Calculated properties

ZnO:Sb (P63mc, [Sb] = 1.2×10²¹ cm⁻³, 2.78% of Zn sites), non-SOC calculation, ordered array of charge-neutral dopants, undoped r2SCAN cell parameters, dopant point group 3m | r2SCAN meta-GGA (remark: not checked against measurements; another form is close in energy, and other methods may prefer it; one dopant per cell can't show mixed charge states) | free-electron-to-donor ratio n/N$_{D}$: 1
SiMe2(NMe2)2 adsorbed on diamond(100)-(2×1), with one H on each dimer atom, associative (non-dissociative) adsorption at 0.99 nm⁻² | rev-vdW-DF2//r2SCAN+rVV10 (remark: not checked against measurements) | binding energy to the surface (negative if bound): -0.43 eV
bare Ru(0001) surface, N atom (in NH; bonded to H, and to 3 Ru of the surface) of the adsorbed product of the step NH2* → NH* + H* (earlier: NH2 is adsorbed alone), θ = 0.99 nm⁻² | r2SCAN on r2SCAN+rVV10 geometries (remark: the product may have lower forms) | atoms-in-molecules (AIM) charge on N in the ground state: -1.09 e | final-state Bader charge of N, including the core-hole charge: -1.14 e | number of electrons gained by the adsorbate on core-hole formation from Bader analysis, which overestimates the charge transfer: 0.86
wurtzite gallium(III) nitride [P6$_{3}$mc], Pt in an interstitial position, total magnetic moment 0 μB for q = +4 and 1 μB for q = +3 | DD-r2SCAN (remark: one charge is never the lowest (negative U)) | (3+/4+) charge transition level above the VBM: 0.35 eV | (3+/4+) charge transition level below the CBM: 3.34 eV
a free-standing (100) film of 8 cation layers cut from rock salt (Fm-3m) MgO, 2×2 cell, with 2 HF taken up on each face per 35 Å² cell | LDA on r2SCAN+rVV10 geometries (remark: not checked against measurements) | surface energy σ (mean of both faces, relative to the crystal and free HF at 0 K): -0.2 J m⁻² | energy relative to the bulk rock salt (Fm-3m) phase and free HF at 0 K: -23.1 meV per cation | adsorption energy per HF relative to the bare film (negative if favorable): -1.491 eV
Ge–O bond cleavage in GeCl(OH)$_{2}$-OGeH$_{3}$ (a cluster model of GeO$_{2}$) by H$_{2}$O$_{2}$ in aqueous solution with the reagent's O–O bond left intact, 3 additional explicit water molecules, 1 M etchant, associative mechanism | ωB97M-V/C-PCM//B3LYP-D4 (remark: this method missed its lab check; the change with temperature is unreliable) | log₁₀(k$_{TST}$/s⁻¹) per bond (80 °C, [etchant] = 1 M): 4.4
amorphous SrTiO3, reaction Ti-O + H2O → Ti-OH + H-O of one molecule with one Ti-O bond, at one 1.8 Å bond picked for a low transition state, with the attacked Ti bonded to 5 O, and the leaving O to 1 Ti and 3 Sr at angles of 94°, 105° and 156° to the bond, in the product | r2SCAN+rVV10 (remark: a learned potential made the glass; other bonds change too; the molecule splits at another bond first; the attacked bond doesn't fully break) | net atomic charge on the attacked Ti (Bader): 2.31 e | q$_{Bader}$(leaving O): -1.38 e | Bader charge of the oxygen from the molecule: -1.34 e | Bader charge of the transferred hydrogen: 0.61 e
GaEt3 adsorbed on Ir(111), with a quarter layer of O in fcc hollows (2×2), coverage 0.98 per nm², reacted: split into GaC2H5 (on Ir and O), C2H5 (on O) and C2H5 (on Ir), 2 Ga-C bonds opened | r2SCAN+rVV10 (remark: not checked against measurements; other products may be lower) | E$_{ads}$ for reactive adsorption from the gas phase (negative if exothermic): -3.93 eV
amorphous InGaZnO$_{4}$ quenched at 3 K/ps, O atom (neighbours In at 2.07 Å (which has 6 O), In at 2.10 Å (5 O), In at 2.18 Å (5 O)), undefected host, quenched structure no. 2, broadening width 1 eV, energies corrected to reproduce the experimental peak in ZnO | r2SCAN with half a core hole (remark: such values missed their lab check; a learned potential made the glass) | O K-edge absorption threshold (taken at a cross-section of 0.25 Mb): 531.39 eV | centre of gravity of the oxygen K-edge X-ray absorption spectrum over 528–548 eV: 537.97 eV | energy of the 1st of 3 peaks in the oxygen K-edge X-ray absorption spectrum: 533.3 eV | O K-edge NEXAFS peak energy (2nd peak out of 3): 535.7 eV | photon energy at the 3rd of 3 O K-edge absorption maxima: 537.2 eV
reaction Ti(N(CH3)2)2(NH3)* → Ti(N(CH3)2)2(NH2)* + H* on N/Ti-terminated TiN(100) | rev-vdW-DF2 (remark: the barrier may be too low, as DFT didn't follow the whole path) | N-H bond length in the transition state (breaking bond): 1.35 Å | TS imaginary mode frequency with a frozen slab (absolute value): 1140 cm^-1 | net adsorbate charge at the transition state from Bader analysis: -0.14 e | zero-point energy contribution to the forward activation barrier: -0.16 eV
WO3 [P21/c], interstitial Zn | r2SCAN with HSE06 band edges + a hydrogenic model with r2SCAN's band mass (remark: a lower state may be missing; the host's gap is unsure) | (+/2+) charge transition level above the VBM: 3.05 eV | (+/2+) charge transition level below the CBM: 0.05 eV | (0/+) charge transition level above the VBM: 3.09 eV | (0/+) charge transition level below the CBM: 0.01 eV
perovskite BaTiO3 with 3 Hf for Ti in 8 formula units, one quasi-random cell, stress-free, space group Cm | HSE06 on r2SCAN+rVV10 geometries (remark: not checked against measurements) | calculated VBM–CBM gap: 4.1 eV
monocation [Y(HO$_{2}$)(OH)(H$_{2}$O)$_{5}$]⁺ in water solution, distorted dodecahedral, singlet, ligand bound by 1 O and 1 OH, protonated at coordinated O; ligand, in any protonation state: peroxide | B3LYP-D4/C-PCM with no outer waters | internuclear distance between the most positively charged H and the O bonded to it: 0.971 Å | zero-point energy (ZPE): 384.4 kJ/mol | coordination number of the Y center: 8
Zn at the Σ5(001) twist GB in fcc Cu, substitutional at Cu site, 3.13 solute atoms/nm² | r2SCAN + Landauer transport (remark: this method missed its lab check on pure metals' clean boundaries; may not be converged) | solute contribution to the specific grain boundary resistance: 0.007 fΩ m² | areal resistance: 0.165 fΩ m² | R̄: 15.4 % | G/A (Landauer): 0.9361 ×10¹⁵ S/m²
gas-phase reaction AlH2(NHtBu) → AlH2(NH2) + Me2C=CH2 | transition-state theory on r2SCAN-D4//PBE0-D3(BJ) (remark: not checked against measurements) | lg(k∞/s⁻¹) at T = 200 °C: -19.5 | lg(k∞/s⁻¹) at T = 300 °C: -13.7 | lg(k∞/s⁻¹) at T = 400 °C: -9.6
Ga-Zn-O in the amorphous phase (Ga:Zn at. ratio 2:1), O atom (bonded to 1 Ga and 2 Zn at 1.80 to 1.98 Å), quenched structure 1, no defects | HSE06 on r2SCAN geometries (remark: such values missed their lab check; a learned potential made the glass) | ¹⁷O quadrupole coupling C_Q (eQV_zz/h): 5.08 MHz
Zr-substituted perovskite SrTiO$_{3}$ (1 Zr on Ti sites per 4 formula units), P1 film in (111) orientation, strained 0% along both in-plane directions | DFT (PBEsol) (remark: not checked against measurements; for one orientation of the dopants) | elastic strain energy relative to the stress-free state: 0.9 meV per formula unit | average in-plane stress σ$_{avg}$ (> 0 for tension): 0.1 GPa
Cu1 Ge1 Sc1 [P-62m], structure optimized with r2SCAN | HSE06 hybrid DFT | ρλ along the a axis at constant λ: 97.1 ×10⁻¹⁶ Ω m² | resistivity–mean free path product for transport along c, constant-λ approximation: 39.6 ×10⁻¹⁶ Ω m² | resistivity-mean free path product ρλ in the constant-λ approximation (from the orientationally averaged conductivity): 65.4 ×10⁻¹⁶ Ω m²
reaction 3 Mo(CO)6(g) + SiH4(g) → Mo3Si(s) + 18 CO(g) + 2 H2(g) | CCSD(T) with measured sublimation enthalpies and rev-vdW-DF2's formation energy of the solid | change in enthalpy on reaction, ΔH, at 298 K: 6.19 eV
protolytic elimination of HF from GaF$_{3}$ + HCOOH to form Ga(HCOO)F$_{2}$ in the gas phase | ωB97M-V//ωB97X-D3(BJ) (remark: this method missed its lab check on activation energies; the saddle lies below the separated products) | activation enthalpy at 298 K relative to the separated reactants on the singlet surface: -65.0 kJ/mol
rutile TiO2 with 1 Si for Ti in 8 formula units, (110) film clamped to the lattice of IrO2, space group Cm | r2SCAN+rVV10 (remark: not checked against measurements; for one orientation of the dopants) | average bond length at the Ti sites: 1.928 Å | minimum bond length around Ti: 1.778 Å | effective CN of Ti atoms: 4.9 | max. Ti displacement from ideal site: 0.29 Å | average bond length at the Si sites: 1.765 Å | minimum bond length around Si: 1.700 Å
near-interface oxygen vacancy in a-ZrO$_{2}$/a-Al$_{2}$O$_{3}$, 1.8 Å into the amorphous ZrO2 from interface 1, total charge +1, reaction: H in the O vacancy → the vacancy + H on a nearby anion | r2SCAN + transition-state theory with a kT/h prefactor (remark: one path at one site in one model; an end point may not be fully relaxed; not checked against measurements) | log10 of the ZPE-corrected forward rate constant in s⁻¹ at 125 °C: -26.7 | log10 of the ZPE-corrected forward rate constant in s⁻¹ at 400 °C: -10.3
gas-phase dissociative electron attachment e⁻ + MeNHNH2 → CH3NHNH⁻ + H, parent molecule: methylhydrazine | r2SCAN-D4//ωB97X-D3(BJ) (remark: not checked against measurements) | thermochemical onset at 0 K: 3.46 eV
In-Zn-O in the amorphous phase (In:Zn at. ratio 1:1), O atom (bonded to 1 In and 3 Zn; 3.57 Å from the defect) at interstitial H (charge -1; as H on metal; nearest metals In at 1.8 Å, Zn at 1.9 Å, In at 2.5 Å, In at 2.8 Å and Zn at 2.8 Å) | LAK on r2SCAN geometries (remark: such values missed their lab check; a learned potential made the glass; usually not the lowest form at this charge) | ¹⁷O quadrupole coupling C_Q (eQV_zz/h): -2.23 MHz